{"formula": "amorphous SiO2 with 4.1 OH per nm²", "case": "band of the Si-O stretch of O bonded to Ru and Si (mixed with the Si-O stretch of OH bonded to Si; one mode per cell) at the reacting site before the step O-H* + O-Ru(EtCp)* → (O)2Ru* + EtCpH (earlier: Ru(EtCp)(dmpd) binds at O-H and loses dmpd as Hdmpd; dmpd = 2,4-dimethylpentadienyl), 1.5 nm² cell", "xc": "PBEsol", "remark": "such values missed their lab check in r2SCAN+rVV10; one small patch, and a learned potential made the glass", "wave number (harmonic) [cm-1]": 975}